DFT results

Q: What does DFT-r2SCAN give for monoclinic ordered Zr$_{0.5}$Ti$_{0.5}$Si (space group P2$_{1}$/m)?
A: The cell parameter a is 5.169 Å, the b lattice parameter is 3.712 Å, the lattice constant c is 6.793 Å, the D$_{calc}$ is 4.976 g cm⁻³, the average nearest-neighbor distance is 2.540 Å and the angle between the a and c axes of the conventional cell is 91.21 degrees.